r2SCAN+D3(BJ) gives the (11-20) surface of GaAlNAs (space group R3m) (7.1 Å film) a theoretical VBM–CBM gap of 0.7 eV. r2SCAN+D3(BJ) gives ScAlSe3 (space group P3m1) a cell length a of 3.854 Å, a unit-cell parameter c of 9.490 Å, a crystallographic density D_x of 4.201 g cm⁻³, a mean nearest-neighbor separation of 2.462 Å and a mean layer spacing of 9.490 Å.